Simulation summary

Task: estimate the HSE06 result for interstitial H near the interface of HfSiO4 on Si(001) (7.9 Å into the Si from interface 2, the lower (001) face of Si against HfSiO4, bonded to 2 Si at charge +1, bonded to 1 Si at charge -1) (remark: one site in one model; a metastable level; this method missed its lab check).
Answer: thermodynamic transition level ε(0/-1) relative to the valence band maximum of amorphous HfSiO₄ 3.98 eV and trap depth below the conduction band of amorphous HfSiO₄, 0/-1 transition 1.92 eV